Simulation summary

With r²SCAN, we obtain for K2LiP (space group R3m) a cell length a of 4.760 angstrom, a mass per unit volume of 1.721 g/cm^3 and a mean nearest-neighbour (NN) spacing of 2.999 angstrom.

With r2SCAN+D3(BJ), we obtain for monoclinic SnPtS2TeSe (space group C2/m) (+1.2% uniaxial strain parallel to [010]) a cell length a of 11.76 angstrom, a cell length b of 7.644 angstrom, a unit-cell edge length c of 8.456 angstrom, a mass per unit volume of 6.699 g/cm^3, a mean nearest-neighbour (NN) spacing of 2.503 angstrom and a minimum first-shell distance around S of 2.398 angstrom.

With r²SCAN, we obtain for hexagonal La2NiCuGe2 (space group P-6m2) a cell length a of 4.198 angstrom, a unit-cell edge length c of 8.529 angstrom, a mass per unit volume of 6.955 g/cm^3 and a mean nearest-neighbour (NN) spacing of 2.677 angstrom.

Calculations on Sn3S4Se2 (space group C2/m) (-1.5% uniaxial strain along [010]) with r2SCAN+D3(BJ) yield a cell length a of 13.92 angstrom, a cell length b of 3.661 angstrom, a unit-cell edge length c of 8.843 angstrom, a mass per unit volume of 4.915 g/cm^3, a mean nearest-neighbour (NN) spacing of 2.590 angstrom and a minimum first-shell distance around Se of 2.666 angstrom.

With HSE06, we obtain for orthorhombic Sr2Bi2O7 (space group Imma) a cell length a of 7.774 angstrom, a cell length b of 10.78 angstrom, a unit-cell edge length c of 7.871 angstrom, a mass per unit volume of 7.101 g/cm^3, a mean nearest-neighbour (NN) spacing of 2.140 angstrom and a minimum first-shell distance around Sr of 2.399 angstrom.

Calculations on hexagonal HfTa2Nb3N6 (space group P-6m2) with r²SCAN yield a cell length a of 2.986 angstrom, a unit-cell edge length c of 16.74 angstrom, a mass per unit volume of 11.60 g/cm^3 and a mean nearest-neighbour (NN) spacing of 2.206 angstrom.

With r²SCAN, we obtain for tetragonal indium(II) oxide (space group I4/mmm) a cell length a of 3.923 angstrom, a unit-cell edge length c of 9.514 angstrom, a mass per unit volume of 5.934 g/cm^3, a mean nearest-neighbour (NN) spacing of 2.199 angstrom, a minimum first-shell distance around O of 2.199 angstrom and a longest O–neighbour distance in the first coordination sphere of 2.199 angstrom.

Calculations on Mg5S3Se2 (space group Cm) (-2.4% biaxial strain in the (001) plane) with r²SCAN yield a cell length a of 13.23 angstrom, a cell length b of 3.986 angstrom, a unit-cell edge length c of 10.06 angstrom, a mass per unit volume of 2.648 g/cm^3, a mean nearest-neighbour (NN) spacing of 2.458 angstrom and a minimum first-shell distance around Mg of 2.429 angstrom.